Simulation summary

Crystal  Space group  Case  Method  Remark  ρ(300 K) [μΩ·cm]  lab value
AsS2Sc3  P-3m1, No. 164  -  PBEsol  -  26.4  -
MoNb  Imma, No. 74  -  PBEsol  -  5.3  -
Ga2PtRu  P4/mmm, No. 123  -  PBEsol  -  13.9  -
CNRu2Ti2  Pm, No. 6  -  r2SCAN  doubtful  132.3  -
GePtSr2  Amm2, No. 38  -  PBEsol  -  55.8  -
CuGe3La  I4mm, No. 107  -  PBEsol  -  18.9  -
δ-AuSn  P63/mmc  -  PBEsol  -  10.8  resistivity 10 μΩ cm (nickel arsenide structure, 298 K, approximate)
MoRh2  Cmcm  on the lattice of MoPd2  r2SCAN  -  31.4  -
PtAlSn  F-43m  -  r2SCAN  -  8.8  -
BaPtIn5  P4/mmm  -  PBEsol  -  17.6  -
Ti3Zr3Au2  R32  on the lattice of Ti3Nb3Au2  r2SCAN  -  36.3  -
Pd3Sc2Y  P4/mmm, No. 123  -  r2SCAN  -  13.2  -
CInTaW  P-6m2, No. 187  -  PBEsol  -  28.9  -
CaCuSi3  I4mm, No. 107  -  r2SCAN  -  14.5  -
HfN4Y3  Cmmm, No. 65  -  PBEsol  -  14.3  -
GaIrMgSr  R3m, No. 160  at the lattice parameters of SrMgNiGa  r2SCAN  -  33.6  -